Calculated properties

Task: estimate the MACE-MPA-0 (machine-learned potential) result for orthorhombic Ge2CSe6 (C222) (remark: doubtful: it relaxed to a cell whose proportions differ from the given one's by over 8%).
Answer: formation energy 0.3 eV/atom

Q: What does PET-MAD-S 1.6 (machine-learned potential) give for monoclinic yttrium scandium gallium nitride YSc2GaN4 (Cm)?
A: The formation energy is -1.6 eV/atom.

Q: What does DFT-PBE give for orthorhombic Ge2BiSb3Te8 (C222)?
A: The formation energy is 0.0 eV/atom.

Q: What does RPBE give for NiIn2 (I4/mmm) (remark: doubtful: it includes the strain energy of another functional's geometry)?
A: The formation energy is 0.1 eV/atom.

Task: estimate the DFT-PBE result for orthorhombic barium zirconium titanium sulfide Ba2ZrTiS6 (Pmm2).
Answer: formation energy -1.7 eV/atom

Task: estimate the DFT (r2SCAN) result for tetragonal lead aluminum tin oxide PbAl2SnO6 (I-42m).
Answer: formation energy -2.2 eV/atom

Task: estimate the DFT (r2SCAN) result for trigonal intermetallic ZrTa (P-3m1).
Answer: formation energy 0.3 eV/atom

Q: What does PET-OMat-S (machine-learned potential) give for Zr8C3N5 (C2/m) (C2/m order with 54% unlike pairs)?
A: The formation energy is -1.5 eV/atom.

Task: estimate the PET-OMat-S (machine-learned potential) result for monoclinic In3BSb4 (Pm).
Answer: formation energy 0.2 eV/atom

Q: What does DFT-PBE give for hexagonal tantalum tungsten nitride Ta2WN3 (P-6)?
A: The formation energy is -0.7 eV/atom.

Task: estimate the DFT-PBE result for hexagonal ruthenium lead germanide Ru6PbGe (P-6m2).
Answer: formation energy 0.4 eV/atom

Task: estimate the DFT-PBEsol result for Sn2ZnO3 (C2/m).
Answer: formation energy -1.3 eV/atom

Task: estimate the SevenNet-l3i5 (machine-learned potential) result for ZnGeN2 (R3m).
Answer: formation energy -0.1 eV/atom

Q: What does DFT (r2SCAN) give for tetragonal cesium tantalum niobium oxide Cs2TaNbO6 (P4/mmm) (remark: doubtful: it includes the strain energy of another functional's geometry)?
A: The formation energy is -2.5 eV/atom.

Task: estimate the DFT-PBE result for Hf3ZrTiN5 (Imm2).
Answer: formation energy -1.7 eV/atom

Task: estimate the DFT-PBE result for ReSeTe (P-3m1) (remark: doubtful: it includes the strain energy of another functional's geometry).
Answer: formation energy 0.1 eV/atom

Task: estimate the DFT-PBE result for rhombohedral gallium scandium oxide GaScO3 (R32) (remark: doubtful: it includes the strain energy of another functional's geometry).
Answer: formation energy -2.6 eV/atom

Task: estimate the PET-OMAD-S (machine-learned potential) result for trigonal GaBN2 (P3m1).
Answer: formation energy -0.6 eV/atom

Q: What does DFT-PBE give for tetragonal potassium gold thallium iodide K2AuTlI6 (P4/mmm)?
A: The formation energy is -0.8 eV/atom.

Task: estimate the optB88-vdW result for orthorhombic tungsten molybdenum silicide WMo2Si6 (C222) (remark: doubtful: it includes the strain energy of another functional's geometry).
Answer: formation energy -0.2 eV/atom

Q: What does DFT (r2SCAN) give for Al6N3P2As (P3m1)?
A: The formation energy is -0.8 eV/atom.

Q: What does DFT-PBE give for Cs2BaSi4 (Ima2)?
A: The formation energy is -0.1 eV/atom.

Q: What does DFT (r2SCAN) give for rhombohedral Hg2Cd3S2Se3 (R3m) (remark: doubtful: it includes the strain energy of another functional's geometry)?
A: The formation energy is -0.5 eV/atom.

Task: estimate the DFT-PBE result for trigonal Pb6SeS2Te3 (P31m).
Answer: formation energy -0.3 eV/atom

Task: estimate the SCAN result for orthorhombic tungsten tantalum silicide WTaSi4 (Cmme) (remark: doubtful: it includes the strain energy of another functional's geometry).
Answer: formation energy -0.3 eV/atom

Task: estimate the r²SCAN+rVV10 result for monoclinic Y2ZrSiO7 (Cm).
Answer: formation energy -3.6 eV/atom

Q: What does SevenNet-0 (machine-learned potential) give for trigonal mercury cadmium sulfide HgCd3S4 (P3m1)?
A: The formation energy is -0.5 eV/atom.

Q: What does PET-OMat-S+D3(BJ) (machine-learned potential) give for trigonal ZrSiC2 (P3m1) (ordered P3m1 structure with 38% unlike-atom pairs)?
A: The formation energy is 0.0 eV/atom.

Q: What does rSCAN give for HfTiB2 (Pmc21) (remark: doubtful: it includes the strain energy of another functional's geometry)?
A: The formation energy is -0.8 eV/atom.

Task: estimate the DFT-PBE result for WNbC2 (R-3m).
Answer: formation energy -0.2 eV/atom

Task: estimate the revPBE result for Zr5CN4 (R-3m) (remark: doubtful: it includes the strain energy of another functional's geometry).
Answer: formation energy -1.5 eV/atom

Task: estimate the MACE-MPA-0 (machine-learned potential) result for Ga4AsSb3 (Fmm2).
Answer: formation energy -0.2 eV/atom